Computed values

Within LAK + Landauer transport, Cl-decorated Σ3 (112)[1-10] coherent twin boundary of bcc W (on W sites, solute coverage 1.36 atoms/nm²) (remark: the same calculation in r2SCAN missed its lab check on pure metals' clean boundaries; may not be converged) is found to have a solute contribution to the specific grain boundary resistance of 0.38 fΩ m², a resistance–area product (RA) of 1.48 fΩ m², an electron reflection coefficient R (mean) of 52.0 % and a ballistic Landauer conductance per unit area of 0.3511 ×10¹⁵ S/m².

Sn at the (11-23)[1-100] symmetric tilt grain boundary in hcp Ru (on Ru sites, solute coverage 3.63 atoms/nm²) was studied in LAK + Landauer transport (remark: the same calculation in r2SCAN missed its lab check on pure metals' clean boundaries; may not be converged), where its solute contribution to the specific grain boundary resistance equals 0.053 fΩ m², its resistance–area product (RA) equals 0.709 fΩ m², its electron reflection coefficient R (mean) equals 55.3 % and its ballistic Landauer conductance per unit area equals 0.7801 ×10¹⁵ S/m².

Within PBEsol + Landauer transport, the H-decorated Σ9 (221)[1-10] symmetric tilt grain boundary in fcc Ir (solute in interstitial positions, 4.51 per nm² of boundary area) (remark: the same calculation in r2SCAN missed its lab check on pure metals' clean boundaries; may not be converged) is found to have a solute contribution to the specific grain boundary resistance of 0.053 fΩ m², a resistance–area product (RA) of 0.663 fΩ m², an electron reflection coefficient R (mean) of 56.7 % and a ballistic Landauer conductance per unit area of 0.8549 ×10¹⁵ S/m².

Zn solute at the Σ13(510)[001] symmetric tilt grain boundary of fcc Cu (on Cu sites, solute coverage 1.02 atoms/nm²) was studied in PBEsol + Landauer transport (remark: the same calculation in r2SCAN missed its lab check on pure metals' clean boundaries; may not be converged), where its solute contribution to the specific grain boundary resistance equals -0.005 fΩ m², its resistance–area product (RA) equals 0.106 fΩ m², its electron reflection coefficient R (mean) equals 10.7 % and its ballistic Landauer conductance per unit area equals 1.011 ×10¹⁵ S/m².

the Sn-decorated Σ9 (221)[1-10] symmetric tilt grain boundary in fcc Rh (on Rh sites, solute coverage 2.31 atoms/nm²) was studied in PBEsol + Landauer transport (remark: the same calculation in r2SCAN missed its lab check on pure metals' clean boundaries; may not be converged), where its solute contribution to the specific grain boundary resistance equals 0.103 fΩ m², its resistance–area product (RA) equals 0.510 fΩ m², its electron reflection coefficient R (mean) equals 53.4 % and its ballistic Landauer conductance per unit area equals 1.047 ×10¹⁵ S/m².

tungsten incorporated on aluminum sites at the Σ9 symmetric tilt GB (plane (221), rotation axis [1-10]) in CsCl-type RuAl (with 1.25 solute atoms per square nanometre) was studied in r2SCAN + Landauer transport (remark: this method missed its lab check on pure metals' clean boundaries; the solute hardly binds there; the solute's site lies off the boundary plane; may not be converged), where its solute contribution to the specific grain boundary resistance equals 0.11 fΩ m², its resistance–area product (RA) equals 0.960 fΩ m², its electron reflection coefficient R (mean) equals 57.0 % and its ballistic Landauer conductance per unit area equals 0.5931 ×10¹⁵ S/m².